First-principles data

[DFT (PBEsol)] VTiO₄ (110) surface (Pmma, orthorhombic), 4.0 Å thick layer: work function = 4.13 eV
[r2SCAN+rVV10] PdNiTe (Pnma), (010) surface, 5.6 Å film: work function = 4.70 eV
[optB88-vdW] NbTi₂Ge₆, slab cut parallel to the (001) plane, ~14 Å thick ({0001} of the parent hexagonal lattice), outermost Ti replaced by Mo: work function = 4.58 eV
[DFT (PBEsol)] AlZn₂Y₃Mg₃ (101̄0) surface (P6̄2m, hexagonal), 13.1 Å thick layer: work function = 3.18 eV
[MVS] ZnRhSb (110) surface (F4̄3m, cubic), 12.8 Å thick layer: work function = 4.63 eV
[hybrid DFT (HSE06)] Al₈W₃ (100) surface (C2/m, monoclinic), 4.5 Å thick layer: work function = 4.05 eV
[DFT (r2SCAN)] Zr₂Hf₃S₈Te₂, Ti_Zr defect (next to 6 S) in a sheet, 1/4 substitution: work function = 5.23 eV
[DFT (LDA)] MgNiSn2 (Cmmm), (100) surface, 9.2 Å film: work function = 4.34 eV
[optB88-vdW] NiRhP (101̄0) surface (P6̄2m, hexagonal), 15.3 Å thick layer: work function = 5.04 eV
[mBEEF] AlHf₂B₆ (101̄0) surface (P6/mmm, hexagonal), 4.6 Å thick layer: work function = 4.36 eV
[BLYP] Cr₃N₂, slab cut parallel to the (0001) plane, roughly 7 Å in thickness, outermost N sites occupied by P: work function = 5.12 eV
[DFT (PBEsol)] HfZrS2Te2, Nb substituting for Hf in a sheet, 1 in 6: work function = 4.99 eV
[vdW-DF3-opt1] AlCu₄Pt₃ (112̄0) surface (R3m, rhombohedral), 6.8 Å thick layer: work function = 4.96 eV
[DFT (r2SCAN)] YPd5Al2 (I4/mmm), (100) surface, 10.2 Å film: work function = 4.31 eV
[optB88-vdW] TaRu3Ge2, (101) film, about 11 Å thick (on the ordered crystal's own axes), with Pt for the outermost Ru: work function = 5.16 eV
[HISS] Ti₂La₃N₆, slab cut parallel to the (101) plane, film thickness ~8 Å, plane indexed on the ordered lattice (remark: doubtful: this k-mesh is coarse for a metal): work function = 4.43 eV